Computed values

Q: What does rev-vdW-DF2//r2SCAN+rVV10 give for the reaction [C2H3O2]* + Ru(EtCp)2 → EtCp* + [C2H3O2]Ru(EtCp)* (Ru(EtCp)2 = bis(ethylcyclopentadienyl)ruthenium) at a full inhibitor layer of acetic acid (bound by AcOH + OH* → C2H3O2* + H2O; 5.7 per nm²) on wz-CoO(0001) with 5.7 bridging OH nm⁻², as a model of the native oxide on cobalt (1.40 nm² of surface per supercell) (remark: not checked against measurements; from a constrained structure, not a true saddle; this method nearly closes the oxide's gap)?
A: The apparent barrier (transition state vs. separated reactants) is 3.93 eV and the activation barrier from the adsorbed state is 4.48 eV.

Q: What does rev-vdW-DF2//r2SCAN+rVV10 give for the reaction H2 → H* + H* on Ru (0001), bare (1.01 nm² of surface per supercell) (remark: r2SCAN+rVV10 missed its lab check on barriers)?
A: The apparent barrier (transition state vs. separated reactants) is -0.48 eV.

Q: What does rev-vdW-DF2//r2SCAN+rVV10 give for the reaction SiH2(NEt2)2 → SiH(NEt2)2* + H* (SiH2(NEt2)2 = bis(diethylamino)silane) at a full inhibitor layer of butanethiol (bound by BuSH → C4H9* + S* + ½ H2; 2.7 per nm²), less one molecule per cell, on W (110), bare (1.48 nm² of surface per supercell) (remark: not checked against measurements; an unconfirmed saddle)?
A: The apparent barrier (transition state vs. separated reactants) is -2.79 eV and the ΔE_TS, inhibited minus uninhibited surface, each at its best site is 0.62 eV.

Task: estimate the r2SCAN+rVV10 result for the reaction Ru(tmm)(CO)3 → Ru(tmm)(CO)2* + CO (Ru(tmm)(CO)3 = tricarbonyl(trimethylenemethane)ruthenium) at a full inhibitor layer of trimethoxy(propyl)silane (bound by Si(nPr)(OMe)3 + H* → SiC5H13O2* + CH4O; 2.0 per nm²) on amorphous WO3 with 4.1 × 10¹⁴ OH/cm² (model of W native oxide) (1.46 nm² of surface per supercell) (remark: not checked against measurements; an unconfirmed saddle; one patch of a glass that a learned potential made).
Answer: apparent barrier (transition state vs. separated reactants) 1.53 eV, activation barrier from the adsorbed state 2.09 eV and ΔE_TS, inhibited minus uninhibited surface, each at its best site 0.60 eV